compound  symmetry  case  functional  calculated Eg [eV]
Ag1 Ca1 P1 Sr1  F-43m  -  HSE06  0.25
Ba2 S1 Se1 Te2  P1  +2.4% (001) biaxial strain, out-of-plane dimension fixed  r2SCAN  0.84